{"compound": "subsurface interstitial F under the stepped Mo(321) surface", "system": "the most weakly bound atom of an adsorbed layer of 10.8 F atoms/nm² (6 per cell), with the others left on the surface, most stable site up to 2.15 Å deep", "method": "r2SCAN+rVV10 on rescaled rev-vdW-DF2 geometries", "remark": "the same calculation in rev-vdW-DF2 missed its lab check on pure metals", "ΔE vs. F(ads) [eV]": 4.94}
{"compound": "subsurface F interstitial in Ni-terminated δ-Ni2Si(100)", "system": "axes b < a < c, the most weakly bound atom of an adsorbed layer of 5.7 F atoms/nm² (3 per cell), with the others left on the surface, most stable site up to 2.15 Å deep", "method": "r2SCAN+rVV10 on rescaled rev-vdW-DF2 geometries", "remark": "the same calculation in rev-vdW-DF2 missed its lab check on pure metals", "ΔE vs. F(ads) [eV]": 3.06}
{"compound": "interstitial F in the subsurface of Sc-terminated ScSi(010)", "system": "axes c < a < b, the most weakly bound atom of an adsorbed layer of 10.3 F atoms/nm² (6 per cell), with the others left on the surface, most stable site up to 2.15 Å deep", "method": "rev-vdW-DF2", "remark": "this method missed its lab check on pure metals; metastable, as a structure with another adatom moved lies lower", "ΔE vs. F(ads) [eV]": 1.20}
{"compound": "subsurface interstitial F under the Al-terminated θ-CuAl2(001) surface", "system": "1.4 F atoms/nm², most stable site 2.15 to 5 Å deep", "method": "RPBE on rescaled rev-vdW-DF2 geometries", "remark": "the same calculation in rev-vdW-DF2 missed its lab check on pure metals; reference state: not fully relaxed", "ΔE vs. F(ads) [eV]": 1.57}
{"compound": "subsurface interstitial F under the Ru(0001) surface", "system": "the most weakly bound atom of an adsorbed layer of 5.2 F atoms/nm² (3 per cell), with the others left on the surface, most stable site 2.15 to 4.3 Å deep", "method": "rev-vdW-DF2", "remark": "this method missed its lab check on pure metals; metastable, as a structure with a displaced host atom lies lower", "ΔE vs. F(ads) [eV]": 6.34}